{"compound": "B2 ruthenium monosilicide", "method": "DFT (PBEsol)", "remark": "without LO-TO splitting", "highest phonon wavenumber at q = 0 (without LO–TO splitting) [1/cm]": 238}
{"compound": "NiCoIrAl3", "space_group": "P4mm", "method": "PET-OMat-S (machine-learned potential)", "remark": "without LO-TO splitting", "highest phonon wavenumber at q = 0 (without LO–TO splitting) [1/cm]": 403}